Simulation summary

SrB2O3F2 (P31m) by DFT (LDA) => elastic Debye temperature 662.0 K
Mg<sub>3</sub>Pt<sub>3</sub>Zn<sub>2</sub> (Immm, No. 71) by SevenNet-0 (machine-learned potential) => shear modulus (Hill average) 26.66 GPa, Young's modulus (Hill average) 74.37 GPa, Poisson's ratio (Hill average) 0.395, longitudinal speed of sound in a polycrystal 3.826 km/s, transverse speed of sound in a polycrystal 1.594 km/s, elastic Debye temperature 214.8 K
Fe<sub>5</sub>Co<sub>6</sub>In (Immm, No. 71) by DFT-HSE06 => density of states within about 0.4 eV of the Fermi level 0.150 states/eV per atom, spin polarisation near the Fermi level 51.53 %, largest spin moment on one atom 3.260 μB
SrSc<sub>4</sub>Ga<sub>5</sub> (P4/mmm, No. 123) by DFT-r2SCAN => formation energy -0.58 eV per atom
Sn3HgS4 (P-43m) by DFT-HSE06 => formation energy -0.06 eV per atom
Ag2ZnGeS2Se2 (Fmm2) by DFT-PBEsol => formation energy -0.31 eV per atom
Ba<sub>2</sub>GaSb<sub>2</sub> (Cmc2<sub>1</sub>, No. 36) by EV93 => density of states within about 0.2 eV of the Fermi level 0.311 states/eV per atom
ordered Cs<sub>0.5</sub>Rb<sub>0.5</sub>H (P4/mmm, No. 123) by AM05 => bulk modulus 12 GPa
Ba<sub>2</sub>CaRuSe<sub>6</sub> (I4/m, No. 87), (001) biaxial strain, ε = -1.2% by SevenNet-0 (machine-learned potential) => energy relative to the unstrained cell 2.566 meV/atom, mean in-plane stress, positive in tension -1.221 GPa
Ta<sub>3</sub>VC<sub>4</sub> (Pm-3m, No. 221), under uniaxial strain of -0.8% in the [001] direction by DFT (LDA) => density of states within about 0.2 eV of the Fermi level 0.448 states/eV per atom
Rb<sub>2</sub>SiSb<sub>2</sub> (Ibam, No. 72) by SevenNet-0+D3(BJ) (machine-learned potential) (remark: without LO-TO splitting) => highest zone-center phonon frequency 304 cm⁻¹
Ba<sub>2</sub>VInAl<sub>2</sub>S<sub>8</sub> (P-42m, No. 111), cell parameters taken from Sr<sub>2</sub>VInAl<sub>2</sub>S<sub>8</sub> by DFT-HSE06 => shear modulus (Hill average) 19.12 GPa, Young's modulus (Hill average) 50.40 GPa, elastic constant C11 77.11 GPa, elastic constant C12 24.83 GPa, elastic constant C13 26.09 GPa, elastic constant C33 113.8 GPa